At the DFT-r2SCAN level, ordered In0.6Ga0.4Sb in I-4m2 shows a heat of formation of -0.2 eV/atom.

According to r²SCAN+D3(BJ), Hf3Zr2SSe9 in Cm has a volume of 25 A^3/atom.

At the r²SCAN+SOC level, a neutral Al-on-Ca antisite defect in CaPt4Al6 in P-6m2 (66-atom cell, from the pure elements) (remark: doubtful: it includes the strain energy of another functional's geometry) shows a formation enthalpy of 3.0 eV.

According to DFT-PBEsol, a neutral Nb-on-Ga antisite defect in GaNbO4 in I4_1md (36-atom cell, from the pure elements) has a formation enthalpy of -1.6 eV.

At the GAM level, the (10-10) surface of BaCoO2 in P3121 (6.6 Å film) (remark: doubtful: the gap is so narrow that the bands may be crossed or inverted) shows a theoretical E_gap of 0.1 eV.

According to DFT-PBEsol, a (010) film of W2Ga2Al7 (about 12 Å thick (on the ordered crystal's own axes)) has a lattice parameter a of 6.572 angstrom, a b-axis length of 6.993 angstrom, an average distance from each atom to its closest neighbor of 2.607 angstrom and an out-of-plane distance between the outermost atoms of 11.86 angstrom.

At the DFT-PBEsol level, an Y atom occupying a Sc lattice site (next to 1 C, 1 N and 4 O) in Sc4CNO2 in I4/mmm (1 in 16) shows a near-Fermi-level density of states (DOS, window half-width ≈ 0.4 eV) of 0.200 states/eV per atom.

According to PET-OMat-S (machine-learned potential), Hf6CuAs2 in P-62m has a volume of 19 A^3/atom.